Calculated properties

[PBEsol] diffusion of the interstitial Cl along the (11-22) twin boundary in WC-type TaN (remark: not checked against measurements; the defect's lowest form includes an antisite, and might come apart; some host atoms leave their sites in the lowest form): lowest activation energy for migration along the boundary minus that in the bulk = -3.14 eV, migration barrier in the easiest direction minus the bulk's, plus the segregation energy = -12.21 eV
[HSE06] diffusion of the B interstitial or interstitialcy along the Σ19 (331)[1-10] symmetric tilt grain boundary in diamond-cubic Si, charge 0 (remark: not checked against measurements; a filled level lies in the conduction band, so the defect's own charge may not be the cell's): lowest activation energy for migration along the boundary minus that in the bulk = 0.91 eV, migration barrier in the easiest direction minus the bulk's, plus the segregation energy = -0.18 eV